Computed values

monazite-type BiPO4 in P21/c by hybrid DFT (HSE06) → calculated minimum vertical gap between the valence and conduction bands 5.44 eV
perovskite TbGaO₃ by hybrid DFT (HSE06) (remark: 4f levels left out) → calculated minimum vertical gap between the valence and conduction bands 5.79 eV, calculated band gap with SOC 5.77 eV
Li₁₁TiSb₅ in Cm by hybrid DFT (HSE06) → calculated minimum vertical gap between the valence and conduction bands 0.84 eV, calculated band gap with SOC 0.56 eV
SrSeO4 in I41/a by hybrid DFT (HSE06) → calculated minimum vertical gap between the valence and conduction bands 5.95 eV
PdSnF₆ in R-3 by hybrid DFT (HSE06) → calculated minimum vertical gap between the valence and conduction bands 4.25 eV, calculated band gap with SOC 4.11 eV
Cu₂HgSiSe₃S in Cm by hybrid DFT (HSE06) → calculated minimum vertical gap between the valence and conduction bands 1.10 eV
BaTi₂O₅ in Pnma by DFT (r2SCAN) → calculated minimum vertical gap between the valence and conduction bands 3.49 eV
defect chalcopyrite ZnIn₂Te₄ by hybrid DFT (HSE06) → calculated minimum vertical gap between the valence and conduction bands 1.71 eV, calculated band gap with SOC 1.41 eV, D_calc 5.55 g/cm³, E_hull (compound itself excluded from the hull) -16 meV per atom; vs observed: smallest direct gap 1.87 eV (reflectivity), band gap 1.4 eV (indirect, photoconductivity), density 5.83 g/cm³ (defect chalcopyrite)